PET-OMat-S (machine-learned potential) predicts that NbZr4CrN6 [P-3m1, no. 164] (remark: without LO-TO splitting) has an ω_max(Γ) of 522 cm-1.

GGA-PBE predicts that ScSr2TaO6 [Pmm2] (+0.5% uniaxial strain along [100]) has a V/N of 13.7 A^3/atom.

MACE-MPA-0 (machine-learned potential) gives Ni3Cu3Mn2 [P-4m2, no. 115] an enthalpy of formation of -0.03 eV per atom.

PET-OMat-S (machine-learned potential) predicts that W3GeSi5 [Cm, no. 8] (remark: without LO-TO splitting) has an ω_max(Γ) of 417 cm-1.

r²SCAN gives TiTaRe2 [Pmmm] a density of states within about 0.2 eV of the Fermi energy of 0.452 states/eV per atom and a mean Fermi velocity ⟨vF⟩ of 6.427 10⁵ m/s.

rev-vdW-DF2 gives NbTa2ZrN4 [P3m1, no. 156] a density of states within about 0.2 eV of the Fermi energy of 0.428 states/eV per atom.

EAM (force field) predicts that Al3Cu3Ni2 [P-6m2, no. 187] has a V/N of 14.4 A^3/atom.

GGA-PBE predicts that CaCuOS [Pmmm] has a mean Fermi velocity ⟨vF⟩ of 5.819 10⁵ m/s.